Within EAM (force field), D0a TaNi3 (+1.5% strain applied along the [001] axis) is found to have an energy relative to the unstrained cell of 1.490 meV/atom and a uniaxial stress, positive in tension of 2.576 GPa.
Within PBE, tetragonal ordered Cd0.2Zn0.8Se (space group I-4m2, #119) is found to have a mean electron mass of 0.08 m_e.
Within PBEsol, trigonal ordered Cd0.5Zn0.5O (space group P3m1, #156) (+2% strain applied along the [0001] axis) is found to have a volume of 13.9 Å³/atom.
rhombohedral LiOsO3 (space group R-3c, #167) (+1.5% biaxial strain parallel to (10-10)) was studied in PBEsol, where its volume equals 9.9 Å³/atom.
Within PBEsol, monoclinic ordered GaAs0.8Sb0.2 (space group Cm, #8) (+1.5% strain applied along the [010] axis) is found to have a volume of 24.3 Å³/atom.
A two-dimensional structure of GeSb2Te4 was studied in HSE06 (remark: doubtful), where its electron affinity equals 4.21 eV.
Within PBEsol, orthorhombic ordered In0.5Al0.5As0.25Sb0.75 (space group Pmm2, #25) (+1.6% biaxial strain parallel to (100)) (remark: without LO-TO splitting) is found to have a top optical phonon of 316 cm-1.
LuRh2As2 (space group P4/nmm) was studied in PBE, where its density of states within about 0.2 eV of the Fermi level equals 0.501 states/eV per atom.